Calculated properties

[DFT-r2SCAN] non-crystalline Ga-Zn oxide of metal composition Ga:Zn = 1:5, Ga atom (neighbours O at 1.82, 1.83 and 1.91 Å; nearest metal Zn at 2.52 Å; 4.7 Å from the defect) with the most spin in its sphere at an O vacancy holding one H (charge 0; as H on metal; the missing O was bonded to 1 Ga and 3 Zn; nearest metals Ga at 1.7 Å, Zn at 2.2 Å, Zn at 2.3 Å, Zn at 2.7 Å and Zn at 3.3 Å) (remark: not checked against measurements; a learned potential made the glass; it may ionize in a larger cell; this method's Ga and In couplings were 30 to 70% too small in two measured radicals; the isotropic part lacks core polarization; this form is never the stable one in HSE06): isotropic ⁶⁹Ga hyperfine coupling = 1673 MHz, principal ⁶⁹Ga hyperfine value (smallest in size) = 1603 MHz, principal ⁶⁹Ga hyperfine value (middle in size) = 1606 MHz, principal ⁶⁹Ga hyperfine value (largest in size) = 1809 MHz
[optB88-vdW//rev-vdW-DF2] H elimination from cyclo[CH₂CH₂CH₂CHCH]* to give cyclo[CH₂CH₂CHCHCH]* + H* on the Si-terminated (112) face of tetragonal MoSi₂ (remark: the same calculation in rev-vdW-DF2 missed its lab check): activation barrier from the adsorbed reactant = 0.87 eV, energy of the transition state relative to the gas-phase reactant = -0.52 eV